* In5GaSbAs5 [P3m1]: r2SCAN density 5.522 g/cm³, mean distance to the nearest neighbour 2.614 Å, lattice constant a 4.323 Å, lattice constant c 21.18 Å, mean distance from the Sb site to its 4 nearest neighbours 2.699 Å
* BaCaZn2Ge2 [P-6m2]: PBE density 4.961 g/cm³, mean distance to the nearest neighbour 2.798 Å, lattice constant a 4.339 Å, lattice constant c 9.307 Å, mean distance from the Ca site to its 12 nearest neighbours 3.276 Å
* ZrHf₃Si₄ [Pmmm, no. 47]: PBEsol density 8.960 g/cm³, mean distance to the nearest neighbour 2.713 Å, lattice constant a 3.861 Å, lattice constant b 4.639 Å, lattice constant c 7.646 Å, mean distance from the Hf site to its first shell of neighbours 2.906 Å
* La₂BiAl₃O₉ [P3̄m1, no. 164]: r2SCAN density 7.309 g/cm³, mean distance to the nearest neighbour 2.042 Å, lattice constant a 5.342 Å, lattice constant c 6.542 Å, mean distance from the Bi site to its 12 nearest neighbours 2.670 Å
* Pd₄GeSi₃ [R3, no. 146]: PBEsol density 8.409 g/cm³, mean distance to the nearest neighbour 2.546 Å, lattice constant a 6.791 Å, lattice constant c 8.641 Å, mean distance from the Pd site to its 13 nearest neighbours 2.792 Å
* Hf₃SnS₈ [P2/m, no. 10]: PBE+D3(BJ) density 5.748 g/cm³, mean distance to the nearest neighbour 2.534 Å, lattice constant a 8.509 Å, lattice constant b 3.613 Å, lattice constant c 8.588 Å, β of the conventional cell 94.76 °
* Na2CaH2Cl2 [P4/mmm]: PBE+D3(BJ) density 1.675 g/cm³, mean distance to the nearest neighbour 2.514 Å, lattice constant a 4.141 Å, lattice constant c 9.195 Å, mean distance from the Na site to its 8 nearest neighbours 2.990 Å
* KYAlTaO6 [P4mm]: PBE density 5.968 g/cm³, mean distance to the nearest neighbour 2.072 Å, lattice constant a 3.930 Å, lattice constant c 7.781 Å, mean distance from the Y site to its 4 nearest neighbours 2.361 Å
* AsSbSTe₂ [R3m, no. 160]: PBEsol density 6.152 g/cm³, mean distance to the nearest neighbour 2.793 Å, lattice constant a 4.026 Å, mean distance from the As site to its 6 nearest neighbours 2.875 Å
* SnMoSe2S2 [P-6m2]: PBE+D3(BJ) density 5.863 g/cm³, mean distance to the nearest neighbour 2.605 Å, lattice constant a 3.311 Å, lattice constant c 13.02 Å, mean distance from the Sn site to its 6 nearest neighbours 2.771 Å
* Li₂ScTiRh₄ [R3̄m, no. 166]: PBE density 7.523 g/cm³, mean distance to the nearest neighbour 2.596 Å, lattice constant a 4.323 Å, lattice constant c 21.20 Å, mean distance from the Ti site to its 8 nearest neighbours 2.615 Å
* AlP [P6̄m2, no. 187]: r2SCAN density 2.905 g/cm³, mean distance to the nearest neighbour 2.550 Å, lattice constant a 3.559 Å, lattice constant c 3.020 Å, shortest distance from Al to another atom 2.550 Å [expt.: AlP (cubic, F-43m): density 2.4 g/cm³ (300 K)]